## gaseous Zr(NHMe)4⁻, doublet, anion of: tetrakis(methylamido)zirconium
ωB97X-D3(BJ) results
remark: more diffuse functions might bind the anion more; the ion is at best metastable
Hirshfeld charge on the Zr atom: 0.37 e
least positive Hirshfeld charge on one methylamido ligand: -0.37 e
most positive Hirshfeld charge on one methylamido ligand: -0.32 e
Hirshfeld spin population on the Zr atom: 0.78
lowest Hirshfeld spin population on one methylamido ligand: 0.04
highest Hirshfeld spin population on one methylamido ligand: 0.08